Task: estimate the PBEsol result for ZnGa2S2Te2 [C2].
Answer: transverse elastic wave velocity in the polycrystal 2.182 km/s and ΘD (elastic) 246.4 K

Q: What does PBEsol give for SnPtS2Se2 [Imm2]?
A: The transverse elastic wave velocity in the polycrystal is 2.008 km/s and the ΘD (elastic) is 231.8 K.

Task: estimate the PET-OMat-S (machine-learned potential) result for Ba3CaZn4Ge4 [C2/m].
Answer: transverse elastic wave velocity in the polycrystal 2.259 km/s and ΘD (elastic) 248.4 K

Q: What does HSE06 give for ZrRhPtPd [Pmmm]?
A: The transverse elastic wave velocity in the polycrystal is 2.811 km/s and the ΘD (elastic) is 373.8 K.

Task: estimate the PBEsol result for Li2InAlSe3S [P1].
Answer: transverse elastic wave velocity in the polycrystal 2.059 km/s and ΘD (elastic) 239.8 K

Task: estimate the Hartree-Fock result for CsK3Ag2Sb2 [Pm].
Answer: transverse elastic wave velocity in the polycrystal 1.342 km/s and ΘD (elastic) 127.4 K

Task: estimate the PBEsol result for Ca2La2O2S3 [C2/m] (remark: doubtful: it relaxed to a cell whose proportions differ from the given one's by over 8%).
Answer: transverse elastic wave velocity in the polycrystal 2.846 km/s and ΘD (elastic) 334.0 K

Task: estimate the r²SCAN result for Sr2IrCd [Cm].
Answer: transverse elastic wave velocity in the polycrystal 1.184 km/s and ΘD (elastic) 120.3 K

Task: estimate the MACE-MPA-0 (machine-learned potential) result for Rh3Pt6ZnCd2 [C2/m].
Answer: transverse elastic wave velocity in the polycrystal 2.142 km/s and ΘD (elastic) 287.1 K

Q: What does SevenNet-l3i5 (machine-learned potential) give for CaMgScWO6 [Cm]?
A: The transverse elastic wave velocity in the polycrystal is 3.506 km/s and the ΘD (elastic) is 508.9 K.

Task: estimate the PBEsol result for Zn2Hg2Se2STe [Pm].
Answer: transverse elastic wave velocity in the polycrystal 1.666 km/s and ΘD (elastic) 188.5 K

Q: What does PET-MAD-S 1.6+D3(BJ) (machine-learned potential) give for CsRbCaThSe4 [P2/m]?
A: The transverse elastic wave velocity in the polycrystal is 2.265 km/s and the ΘD (elastic) is 232.6 K.

Task: estimate the r²SCAN result for AgMnInSe3 [P1].
Answer: transverse elastic wave velocity in the polycrystal 1.607 km/s and ΘD (elastic) 179.9 K

Task: estimate the SevenNet-0 (machine-learned potential) result for Mg2CdZnSe2S2 [Cm].
Answer: transverse elastic wave velocity in the polycrystal 2.201 km/s and ΘD (elastic) 252.1 K

Q: What does PBEsol give for B2Ga2Al3P7 [R3m]?
A: The transverse elastic wave velocity in the polycrystal is 4.288 km/s and the ΘD (elastic) is 543.3 K.

Q: What does MACE-MPA-0 (machine-learned potential) give for Ca4AsSeSCl [I-4m2]?
A: The transverse elastic wave velocity in the polycrystal is 3.155 km/s and the ΘD (elastic) is 352.7 K.

Q: What does rVV10 give for In2PbCl2Br2 [C2/m]?
A: The transverse elastic wave velocity in the polycrystal is 0.994 km/s and the ΘD (elastic) is 103.9 K.

Task: estimate the PBEsol result for In3Ga2P5 [I-4m2].
Answer: transverse elastic wave velocity in the polycrystal 2.894 km/s and ΘD (elastic) 336.6 K

Q: What does r²SCAN give for ScSbO4 [Cmmm]?
A: The transverse elastic wave velocity in the polycrystal is 4.324 km/s and the ΘD (elastic) is 628.2 K.

Task: estimate the PET-MAD-S 1.6 (machine-learned potential) result for Hf2Zr2GeSi [C2].
Answer: transverse elastic wave velocity in the polycrystal 2.915 km/s and ΘD (elastic) 357.8 K

Q: What does PBEsol give for ScSb2Se4Br [C2/m]?
A: The transverse elastic wave velocity in the polycrystal is 1.657 km/s and the ΘD (elastic) is 185.7 K.

Q: What does PBEsol give for Ti3GeN4O2 [P1]?
A: The transverse elastic wave velocity in the polycrystal is 3.098 km/s and the ΘD (elastic) is 413.0 K.

Task: estimate the PBEsol result for Rb4Li4Te3Se [I4mm].
Answer: transverse elastic wave velocity in the polycrystal 1.756 km/s and ΘD (elastic) 186.9 K

Q: What does PET-MAD-S 1.6 (machine-learned potential) give for Cs4Na4Po3Te [I4mm]?
A: The transverse elastic wave velocity in the polycrystal is 1.252 km/s and the ΘD (elastic) is 119.6 K.

Task: estimate the PBEsol result for Mg2Zn3S2Te3 [Imm2].
Answer: transverse elastic wave velocity in the polycrystal 2.117 km/s and ΘD (elastic) 239.0 K

Q: What does PET-OMat-S (machine-learned potential) give for Ti2Ni3Pd3 [C222]?
A: The transverse elastic wave velocity in the polycrystal is 2.901 km/s and the ΘD (elastic) is 405.7 K.

Q: What does PET-OMat-S (machine-learned potential) give for MgHg2ZnSeTe3 [Cm]?
A: The transverse elastic wave velocity in the polycrystal is 1.582 km/s and the ΘD (elastic) is 165.0 K.

Q: What does PBEsol give for GdGeO [C2/m]?
A: The transverse elastic wave velocity in the polycrystal is 2.870 km/s and the ΘD (elastic) is 362.6 K.

Q: What does CAM-B3LYP give for Ba3MgCd2O6 [C2]?
A: The transverse elastic wave velocity in the polycrystal is 2.281 km/s and the ΘD (elastic) is 286.9 K.

Q: What does PET-OMAD-S (machine-learned potential) give for Pd3Pt3Ag2 [P2/m]?
A: The transverse elastic wave velocity in the polycrystal is 1.926 km/s and the ΘD (elastic) is 261.4 K.

Task: estimate the PBEsol result for Be3SO2 [Cmc2_1].
Answer: transverse elastic wave velocity in the polycrystal 6.002 km/s and ΘD (elastic) 954.6 K

Q: What does LDA give for InAl4Sb3As2 [I-4m2]?
A: The transverse elastic wave velocity in the polycrystal is 2.624 km/s and the ΘD (elastic) is 289.6 K.